DFT results

We ran r2SCAN on Y5ZrIr6 in Immm and found that its cell volume per atom is 19.6 Å³/atom.
We ran r2SCAN on Zr3Sr4O10 in I4/mmm and found that its in-plane (ab) hole effective mass is 2.9 m0 and its hole effective mass along the c axis is 1.8 m0.
We ran r2SCAN on Be2PtNb2 in P4/mbm and found that its ⟨V_Bader⟩(Nb) is 14.7 Å^3, its ⟨V_Bader⟩(Pt) is 26.5 Å^3 and its ⟨V_Bader⟩(Be) is 4.5 Å^3.
We ran HSE06 on CrAlMnO4 spinel in Imma and found that its calculated minimum direct band gap is 4.12 eV.
When In4Au5Ge in P1 is calculated with r2SCAN, the minimum Au–Ge interatomic distance is 2.56 Å and the minimum Au–In interatomic distance is 2.77 Å.
When Pt2Sr2Sb in C2/c is calculated with r²SCAN+rVV10, the minimum Pt–Sb interatomic distance is 2.72 Å and the minimum Sr–Pt interatomic distance is 3.15 Å.
When Mn2ZrGe4O12 in P4/nbm is calculated with r²SCAN+U, the Mn 3d orbital occupancy per atom is 5.2, the occupied Mn 3d band centre relative to the VBM is -2.47 eV, the Zr 4d orbital occupancy per atom is 1.7, the occupied Zr 4d band centre relative to the VBM is -5.00 eV, the Ge 4s orbital occupancy per atom is 0.5 and the occupied Ge 4s band centre relative to the VBM is -8.96 eV.
We ran r²SCAN+rVV10 on C3H6ClN3 in P21/c and found that its avg. Bader charge (C) is 0.63 e, its avg. Bader charge (H) is 0.33 e, its avg. Bader charge (N) is -1.02 e and its avg. Bader charge (Cl) is -0.77 e.
When In7Ag in Fm-3m is calculated with r2SCAN, the minimum Ag–In interatomic distance is 3.28 Å and the smallest indium–indium separation d_min is 3.28 Å.
When MnSb2F12 in P-1 is calculated with r²SCAN+U+rVV10, the electron effective mass is 0.77 m0.
When NpPdNi2O8 in Cmmm is calculated with r²SCAN+U, the saturation magnetisation μ_0M_s is 0.44 T and the spin polarization P at the Fermi energy is 98 %.
We ran r2SCAN on InSc5Ge2 in I4/mcm and found that its density of states at the Fermi level is 0.50 per eV per atom.
When Ce2MnO4 in Fd-3m is calculated with HSE06, the calculated minimum direct band gap is 1.88 eV.
We ran r2SCAN on Au2BaGeS4 in C2221 and found that its band-gap shift per unit pressure is -129 meV/GPa, its calculated band gap volume deformation potential is 4.06 eV, its calculated V(∂E_g^dir/∂V) is 3.62 eV and its inverse volume compressibility is 31.5 GPa.
We ran r2SCAN on CuKC2 in P42/mmc and found that its ΔE_f is 0.23 eV atom⁻¹.
We ran r2SCAN on Sc4Cu2AgGa in R-3m and found that its Sc 3d orbital occupancy per atom is 1.9, its mean energy of the filled scandium 3d states measured from the Fermi level is -1.84 eV, its Cu 3d orbital occupancy per atom is 9.7, its mean energy of the filled copper 3d states measured from the Fermi level is -3.19 eV, its Ag 4d orbital occupancy per atom is 9.7 and its mean energy of the filled silver 4d states measured from the Fermi level is -5.62 eV.
We ran r2SCAN on ZnCu2Ti3 in P2/m and found that its bare plasma frequency ω_pl is 3.26 eV, its v_F,rms is 3.31 ×10⁵ m/s, its ρ_0λ product is 16.9 ×10⁻¹⁶ Ω m², its minimum plasma frequency is 2.41 eV, its largest intraband plasma frequency is 4.04 eV and its ρλ product along the best axis is 12.5 ×10⁻¹⁶ Ω m².
When Ga3Mn6V in P21/m is calculated with r2SCAN, the N_3d(E_F) of V in states/(eV·V atom) is 0.28, the N_3d(E_F) of Mn in states/(eV·Mn atom) is 0.59, the N_4s(E_F) of Ga in states/(eV·Ga atom) is 0.045 and the N_4p(E_F) of Ga in states/(eV·Ga atom) is 0.23.
We ran r2SCAN on Sn4Y3Ca2 in P21/c and found that its smallest tin–tin separation d_min is 3.01 Å, its minimum Y–Sn interatomic distance is 3.07 Å and its minimum Ca–Sn interatomic distance is 3.28 Å.
When Fe3Sr8N8 in C2/m is calculated with r2SCAN, the volume dependence of the magnetic moment, ∂ln m/∂ln V is 0.29 and the inverse volume compressibility is 64.9 GPa.
We ran r²SCAN+rVV10 on PbSeCl in C2/m and found that its electron mass 13° off the a-axis is 0.37 m0, its effective electron mass at 13° to the ab-plane normal is 1.7 m0 and its electron effective mass along [010] is 2.8 m0.
We ran r²SCAN shifted to the HSE06 gap on CuCeSbH in P3m1 and found that its calculated absorption onset energy minus bandgap is 0.28 eV, its E_onset (direct absorption, α = 10/μm) is 1.35 eV, its direct optical absorption coefficient α at λ = 589 nm is 40 per μm and its theoretical maximum power conversion efficiency of a 0.5 μm thick solar cell from direct absorption is 23.4 %.
We ran r2SCAN on WSc2Si2 in P4/mbm and found that its Fermi-level DOS including spin-orbit effects is 0.50 per eV per atom and its SOC-corrected cohesive energy is 5.59 eV atom⁻¹.
When C8H9NO9Zn in P-1 is calculated with r²SCAN+rVV10, the energy offset between the first and second valence bands is 0.00 eV.